Calculated properties

Q: What does transition-state theory on HSE06-D3(BJ)//r²SCAN+rVV10 with a ωB97M-V cluster correction give for the etch step (*O)3SiF + HF(g) + H2O(g) → (*O)2SiF2 + *OH + H2O(g) (HF breaking the Si-O back bond, with H2O as the proton's relay; biaxially strained by -4%) on SiO2(101) surface in the α-cristobalite phase with a silanol number of 4.9 OH/nm² (single silanols) (1.50 nm² surface cell) (remark: r2SCAN+rVV10 missed its lab check on barriers)?
A: The log10 of the rate constant of crossing the barrier in s⁻¹ (from the adsorbed state, 25 °C) is -12.0, the log10 of the rate constant of crossing the barrier in s⁻¹ (from the adsorbed state, 250 °C) is -1.8 and the log10 of the rate constant of crossing the barrier in s⁻¹ (from the adsorbed state, 600 °C) is 3.7.

Q: What does DFT (r2SCAN) give for Cl_i migration in trigonal Ni2Al3 (P-3m1) (remark: not checked against measurements; the lowest interstitial has a host atom off its site, which may take a high barrier to reach; in the undisturbed crystal it would dissolve less, bind to vacancies much more strongly and perhaps move faster; the barrier for three-dimensional diffusion is at rougher settings; one hop wasn't confirmed by a DFT saddle, so a barrier may be higher; reaching this path from the most stable site may cost more)?
A: The migration barrier for diffusion in three dimensions (without zero-point energy) is 3.34 eV and the migration barrier for diffusion in three dimensions (with zero-point energy) is 3.33 eV.